Simulation summary

(2×1) Si0.5Ge0.5(100) with one hydrogen atom chemisorbed on each atom of the surface dimers, etch step (*Ge)2(*SiH)Ge• + HBr(g) → (*Ge)2(*SiH)GeBr + H(g) (the dangling bond taking Br from HBr), 1.22 nm² surface cell / HSE06-D3(BJ)//r²SCAN+rVV10 (remark: its k-points omit Γ, so the gap may be too wide; one random arrangement of the alloy) / calculated energy gap E_g of the thin slab with its surface states prior to the reaction: 1.24 eV / E_HOMO − E_vac of the slab before reaction: -5.15 eV / energy of the lowest unoccupied state of the initial slab, referenced to vacuum: -3.92 eV / calculated thin-slab band gap including surface states after the reaction step and removal of any gaseous product: 2.05 eV / highest occupied energy level of the slab relative to vacuum after the reaction step and removal of any gaseous product: -5.59 eV / bottom of the slab's unoccupied states relative to vacuum at the end of the step, with any evolved gas removed: -3.54 eV
w-Al0.67Sc0.33N(0001) capacitor (Pt(111) electrodes, shorted, V = 0), 8 cation planes thick, ordered alloy with zigzag chains of the rarer cation, fcc Pt strained to fit the film, single domain, with In in place of all the outermost cations at its top interface / PBEsol on r²SCAN+rVV10 geometries (remark: not checked against measurements; a band edge is near the Fermi level in r2SCAN+rVV10, so carriers may spill into the film; an interface reacted) / shift in the average of the top and bottom electron barriers on switching the polarization from down to up: 0.38 eV
a single Mo adatom at an A step (with a square microfacet) of Os(0001) / GGA-PBEsol (remark: the same calculation in r2SCAN+rVV10 missed its lab check on barriers) / diffusion barrier for hops on the terrace above the step: 0.681 eV / migration barrier along the step bottom, by hopping: 1.493 eV / E_a for step descent by hopping (initial state at the upper step edge): 1.210 eV / Ehrlich-Schwoebel (ES) barrier, hopping mechanism, as descent saddle minus terrace saddle: 0.541 eV / step-descent barrier by exchange, from the upper step edge: 1.042 eV / Ehrlich–Schwoebel barrier for exchange (step-descent saddle energy minus terrace saddle energy): 0.373 eV
short-circuited TaN(111)/Pca2_1-Hf0.5Zr0.5O2(001)/TaN(111) heterostructure with each electrode terminated by its Ta plane, t = 8 cation layers, ordered alloy, B1 TaN strain-matched to the film, abrupt monodomain model, P = 0 for cubic fluorite, 1/2 excess H per outermost cation at the top interface, P pointing from top to bottom / RPBE on r²SCAN+rVV10 geometries (remark: not checked against measurements; an electrode reconstructed in the reference capacitor; includes any change in the interface's reconstruction) / energy of hydrogenating the interface from its stoichiometric state, referenced to H2 at 0 K, uncorrected: -0.24 eV per H added
alpha-alumina (R-3c), pair made of Ga replacing Al and interstitial O (Ga(Al)–O(i)), charge +1, spin 1/2, about C1 symmetry, nucleus: Al with 6 O at 1.76 to 1.96 Å, 1.77 Å from the atom with the most spin / PBEsol on HSE06 geometries / e²qQ/h of ²⁷Al: -11.7 MHz / spin-up minus spin-down electron count in the atom's Voronoi cell: -0.001 electrons
B1 magnesium oxide, pair made of Na replacing Mg and Na replacing Mg (Na(Mg)–Na(Mg)), lowest-energy structure taken separately for each charge / HSE06 (remark: the supercell may bias an open shell's anisotropy; not checked against measurements) / minimum dE_f/dε over defect orientations for biaxial tensile strain in the (001) plane, q = -1, E_F at the VBM: -171 meV/% / maximum dE_f/dε over defect orientations for biaxial tensile strain in the (001) plane, q = -1, E_F at the VBM: -150 meV/% / strain derivative of the defect formation energy for uniaxial stress along [110] (tensile strain positive), charge state -1, E_F at the VBM, minimum over defect orientations: -96 meV/% / formation energy change per unit tensile strain under [110] uniaxial stress, highest value over orientations, q = -1, E_F at the valence band maximum: -47 meV/%
wurtzite zinc oxide (P63mc), Ir replacing Zn (Ir(Zn)), charge +1, spin 1, about Cs symmetry, nucleus: O with 4 Zn at 1.95 to 1.97 Å, 4.97 Å from the atom with the most spin, mean of 2 alike / r²SCAN on HSE06 geometries (remark: in a test radical the isotropic part was over 25% off the all-electron value) / ¹⁷O isotropic hyperfine coupling constant: -3.04 MHz / uniaxial hyperfine constant b of the oxygen-17 nucleus (A∥ = a + 2b): -0.58 MHz
Ga-Zn-O in the amorphous phase (Ga:Zn at. ratio 1:2), O vacancy holding one H (charge 0; as H on metal; the missing O was bonded to 2 Ga and 1 Zn; nearest metals Zn at 1.6 Å, Ga at 1.9 Å, Ga at 2.1 Å, Zn at 3.1 Å and Zn at 3.5 Å) / HSE06 (remark: not checked against measurements; a learned potential made the glass) / relative energy E_rel (zero at the mean of the two neighboring charge states, positive for a never-stable form): 1.01 eV
the reaction ZrF4* → ZrF3* + F* on Si-terminated ZrSi2(021) (axes c < a < b) / RPBE//rev-vdW-DF2 (remark: an earlier saddle may be higher; only an estimate, as no saddle converged; the top lies below the separated reactants or products) / transition-state energy referenced to the vapor-phase reactant: 0.00 eV
hydroxylated monoclinic ZrO2(-111), with 4.5 bridging OH per nm², reaction O-H* + Sn(NMe2)4 → O-Sn(NMe2)3* + HNMe2 (first ligand exchange), 1.33 nm² cell / HSE06-D3(BJ)//r²SCAN+rVV10 / calculated initial band gap E_g of the thin slab with its surface states: 5.54 eV / E_HOMO − E_vac of the slab before the reaction step: -7.23 eV / E_LUMO of the slab vs. vacuum (before the step): -1.69 eV / calculated thin-slab band gap including surface states at the transition state: 3.85 eV / calculated thin-slab band gap including surface states after the reaction and removal of any gaseous product: 4.39 eV / highest occupied level of the slab relative to the vacuum level after the reaction and removal of any gaseous product: -5.85 eV
hydroxylated β-Ga2O3(010) at a terminal OH coverage of 5.8 nm⁻² and a bridging OH coverage of 5.8 nm⁻², surface O atom (bonded to 2 H; accepting an H bond from O, donating an H bond to F; 0.2 Å below the adsorbate-free surface's top heavy atom) beside reacted HF (split into F (on Ga) and H2O (with OH from the slab, with no bond to the surface)), surface coverage 0.73 nm⁻² / r²SCAN+rVV10 (remark: other products may be lower) / d_min(O–H): 0.96 Å / d_max(O–H): 0.99 Å / H···A distance as acceptor A in O–H···A: 1.86 Å / H···acceptor distance of the hydrogen bond donated to F: 1.77 Å
gaseous LaCp2(SiH3), name: bis(cyclopentadienyl)(silyl)lanthanum / PBE0-D3(BJ)//ωB97X-D3(BJ) (remark: not checked against measurements) / vertical ionization energy: 7.20 eV / first adiabatic ionization energy (cation relaxes to a rearranged structure): 6.64 eV / vertical EA: 0.64 eV / EA_ad: 0.79 eV / vertical photodetachment energy of the anion: 0.77 eV
Ga-Zn-O in the amorphous phase (Ga:Zn at. ratio 1:5), Zn atom (bonded to 3 O at 1.87 to 1.89 Å), quenched structure 4, no defects / LAK on r²SCAN geometries (remark: such values missed their lab check; a learned potential made the glass) / ⁶⁷Zn C_Q: 59.5 MHz
polar o-Hf0.5Zr0.5O2 with 6.25% of the cations replaced by Er and 1.56% of the O sites left vacant as compensation, film constrained in plane to the (111) net of the polar phase, biaxially strained by 0%, own lowest-energy orientation, alloy modeled by one Hf15Zr15Er2O63 SQS / r²SCAN (remark: not checked against measurements) / relative energy (polar Pca2_1 film = 0): 0.0 meV per formula unit
(101)-oriented alpha-cristobalite SiO2 with 4.9 Q3 Si-OH surface sites per nm², band of the Si-O stretch of OH bonded to Hf and Si (one mode per cell) at the reacting site after the step O-HfCl(OH)2* + H2O → O-Hf(OH)3* + HCl (earlier: HfCl4 binds at O-H and loses Cl as HCl, then H2O replaces the grafted group's Cl with OH, releasing HCl (twice)), cell area 1.6 nm² / r²SCAN+rVV10 (remark: not checked against measurements; the product may have lower forms) / IR band intensity per simulation cell (electric field along the surface normal): 31 km/mol
gaseous Ga(O)Me, name: methyloxogallium / binary-encounter-Bethe (BEB) theory on G0W0 levels//ωB97X-D3(BJ) (remark: not checked against measurements) / σ_ion (total, electron impact, 10 eV): 0.0515 Å² / σ_ion (total, electron impact, 12 eV): 0.519 Å² / σ_ion (total, electron impact, 15 eV): 1.35 Å² / σ_ion (total, electron impact, 20 eV): 3.05 Å² / σ_ion (total, electron impact, 30 eV): 5.40 Å² / σ_ion (total, electron impact, 50 eV): 7.50 Å²